{"compound": "β-Si3N4(0001) with 6.0 OH and 6.0 NH per nm²", "system": "reaction Mo(MeCp)(CO)2(NO) → Mo(MeCp)(CO)(NO)* + CO (Mo(MeCp)(CO)2(NO) = dicarbonyl(methylcyclopentadienyl)(nitrosyl)molybdenum), 1.50 nm² cell", "method": "r2SCAN+rVV10", "remark": "not checked against measurements; the slab has a lower form", "ΔE_r for forming the adsorbed products from the non-interacting reactants [eV]": 0.68, "reaction energy from the separated reactants to the separated products [eV]": 0.79, "desorption energy E_des of the gas-phase product [eV]": 0.11}
{"compound": "bare W(110) surface", "system": "reaction HfCl4 → HfCl3* + Cl* at a full inhibitor layer of pentanenitrile (bound by BuCN → C5H8N* + ½ H2; 2.7 per nm²), A = 1.48 nm² per cell", "method": "rev-vdW-DF2//r2SCAN+rVV10", "remark": "not checked against measurements", "ΔE_r for forming the adsorbed products from the non-interacting reactants [eV]": -0.76}
{"compound": "bare Mo(110) surface", "system": "reaction MoCl5 → MoCl4* + Cl* at a full inhibitor layer of bis(dimethylamino)dimethylsilane (bound by SiMe2(NMe2)2 → SiC6H17N2* + ½ H2; 2.0 per nm²), less one molecule per cell,, A = 1.54 nm² per cell", "method": "rev-vdW-DF2//r2SCAN+rVV10", "remark": "not checked against measurements; other bonds change too", "ΔE_r for forming the adsorbed products from the non-interacting reactants [eV]": -6.67}
{"compound": "hydrogenated a-SiC containing 42 atom % H (Si40C44H60 supercell)", "system": "reaction Si-H + HF → Si-F + H2 of one molecule with one Si-H bond, scissile bond 1.49 Å, one site picked for a low-lying TS, Si reaction center bound to H (1.49 Å), C (1.85 Å), C (1.93 Å) and C (1.97 Å), departing H bound to 1 Si", "method": "PBE0-D3(BJ) on r2SCAN+rVV10 geometries", "remark": "the same calculation in r2SCAN+rVV10 missed its lab check on reaction energies; the glass is a bond-switching model", "reaction energy E_rxn (w.r.t. the isolated molecule and bare glass, by-product outgassed, negative if downhill) [eV]": -1.19}
{"compound": "the reaction AlBrI3* → AlI3* + Br* on Al-terminated Al3Ti(110)", "method": "r2SCAN+rVV10//rev-vdW-DF2", "remark": "this method puts whole depositions too far uphill", "reaction energy with each species adsorbed separately [eV]": -0.96}
{"compound": "the reaction SiHCl* → SiH* + Cl* on Ni/Si-terminated NiSi(111)", "method": "optB88-vdW//rev-vdW-DF2", "remark": "not checked against measurements", "reaction energy with each species adsorbed separately [eV]": -0.83}
{"compound": "amorphous TiO2 with 4.1 OH/nm²", "system": "reaction BuPO3H2* → BuPO3H2 at a full inhibitor layer of butylphosphonic acid (bound by BuPO3H2 + OH* → PC4H10O3* + H2O; 3.4 per nm²), A = 1.46 nm² per cell", "method": "r2SCAN+rVV10", "remark": "this method missed its lab check on layers' densities and losses; one patch of a glass that a learned potential made", "ΔE_rxn (adsorbed products) [eV]": 1.30, "ΔE_rxn to the separated products [eV]": 2.79, "desorption energy E_des of the gas-phase product [eV]": 1.49}
{"compound": "elementary step Al(CH2CHCH2)(C2H5)2* → Al(CH2CHCH2)(C2H5)* + C2H5* on IrAl(110) with mixed Al/Ir termination", "method": "RPBE//rev-vdW-DF2", "remark": "this method puts whole depositions too far uphill", "reaction energy with each species adsorbed separately [eV]": -0.47}
{"compound": "the reaction SiBr3* → SiBr2* + Br* on Si-terminated ZrSi2(021) (axes c < a < b)", "method": "rev-vdW-DF2", "remark": "not checked against measurements", "reaction energy with each species adsorbed separately [eV]": -0.83}
{"compound": "the reaction cyclo[CH2CH2CH2CH2CH]* → cyclo[CH2CH2CH2CHCH]* + H* on Si-terminated CoSi2(111)", "method": "r2SCAN+rVV10//rev-vdW-DF2", "remark": "not checked against measurements", "reaction energy with each species adsorbed separately [eV]": 0.23}
{"compound": "Al(C2H5)2F* → Al(C2H5)F* + C2H5* on Al-terminated Al3Ta(110)", "method": "optB88-vdW//rev-vdW-DF2", "remark": "this method puts whole depositions too far uphill", "reaction energy with each species adsorbed separately [eV]": 0.21}
{"compound": "CCHCCHCHCC(a) → CCHCHCCHC(a) + C(a) on the ruthenium (0001) surface", "method": "optB88-vdW//rev-vdW-DF2", "remark": "not checked against measurements", "reaction energy with each species adsorbed separately [eV]": -0.67}
{"compound": "H-terminated Ge(110)", "system": "reaction H* + H* → H2(g) (recombinative desorption) at two top atoms that surface each other across a trough (Ge-H and Ge-H), A = 1.36 nm² per surface cell", "method": "RPBE//r2SCAN+rVV10", "remark": "not checked against measurements", "ΔE_rxn (separated products) [eV]": 1.26, "reaction energy to the adsorbed products, before desorption [eV]": 1.27, "desorption energy E_des (gaseous product) [eV]": -0.01}
{"compound": "the reaction SiF2I* → SiF2* + I* on Ni-terminated δ-Ni2Si(100) (axes b < a < c)", "method": "r2SCAN+rVV10//rev-vdW-DF2", "remark": "not checked against measurements; a bond is so stretched that an adsorbate may be little more than its pieces", "reaction energy with each species adsorbed separately [eV]": -0.17}
{"compound": "CH3CCH2(ads) → CH3CCH(ads) + H(ads) on CoSi(100) with mixed Co/Si termination", "method": "r2SCAN+rVV10//rev-vdW-DF2", "remark": "not checked against measurements; the slab's lower magnetic state isn't used", "reaction energy with each species adsorbed separately [eV]": 0.73}
{"compound": "otherwise clean Si0.5Ge0.5(001)-2×1 with its in-plane lattice constant fixed to that of Si (strain −2.0%)", "system": "reaction H* + H* → H2(g) (recombinative desorption) at neighbouring atoms of two dimers in one row (Si-H and Si-H), A = 2.36 nm² per surface cell", "method": "HSE06-D3(BJ)//r2SCAN+rVV10", "remark": "not checked against measurements; its electronic state is in doubt; one random arrangement of the alloy", "ΔE_rxn (separated products) [eV]": 1.70, "reaction energy to the adsorbed products, before desorption [eV]": 1.79}